First-principles data

## amorphous Si66B34 oxynitride with 59% N
r2SCAN with HSE06's shift results
remark: a learned potential made the glass
calculated Tauc gap: 4.75 eV
refractive index at 633 nm: 1.793

## amorphous La42Nb32Zr26 oxide
r2SCAN with HSE06's shift results
remark: a learned potential made the glass
calculated Tauc gap: 4.63 eV
refractive index at 633 nm: 2.100

## amorphous ZrO2-TiO2-PbO-HfO2 (molar ratio 45:30:20:5)
r2SCAN+rVV10 results
remark: a learned potential made the glass
density ρ: 5.914 g/cm³
elastic modulus (E): 103 GPa
mean number of nearest neighbours around a cation: 5.97
avg. bond length: 2.155 angstrom
formation energy relative to the pure elements: -3.22 eV atom⁻¹

## amorphous Se50Sb20Ag15Ge15
DFT-r2SCAN results
remark: a learned potential made the glass
static k value: 21.7

## amorphous Ge30As15Se55
r2SCAN with HSE06's shift results
remark: a learned potential made the glass
refractive index at 1550 nm: 2.876

## amorphous La0.5Si0.37Ta0.13O1.32N0.33
DFT-r2SCAN results
remark: a learned potential made the glass
calculated band gap including tail states: 3.24 eV

## amorphous Si0.5La0.3B0.2O1.48N0.18
r2SCAN+rVV10 results
remark: a learned potential made the glass
density ρ: 3.808 g/cm³
elastic modulus (E): 69.6 GPa
mean number of nearest neighbours around a cation: 4.72
avg. bond length: 2.010 angstrom
formation energy relative to the pure elements: -2.92 eV atom⁻¹

## amorphous Hf81Lu19 oxynitride with 50% N
r2SCAN+rVV10 results
remark: a learned potential made the glass
density ρ: 9.769 g/cm³
elastic modulus (E): 148 GPa
mean number of nearest neighbours around a cation: 5.75
avg. bond length: 2.157 angstrom
formation energy relative to the pure elements: -2.69 eV atom⁻¹

## amorphous Si0.95Mg0.05O1.49N0.31
r2SCAN with HSE06's shift results
remark: a learned potential made the glass
calculated Tauc gap: 5.80 eV
refractive index at 633 nm: 1.600

## amorphous SiO2-doped TiO2 (13 mol% SiO2)
r2SCAN with HSE06's shift results
remark: a learned potential made the glass
calculated Tauc gap: 4.05 eV
refractive index at 633 nm: 2.293

## amorphous ZrO2-TiO2 (47 mol% TiO2, balance ZrO2)
DFT-r2SCAN results
remark: a learned potential made the glass
static k value: 26.3

## amorphous Si0.64Ca0.28Al0.08O0.46N0.81
r2SCAN with HSE06's shift results
remark: a learned potential made the glass
calculated Tauc gap: 4.67 eV
refractive index at 633 nm: 1.902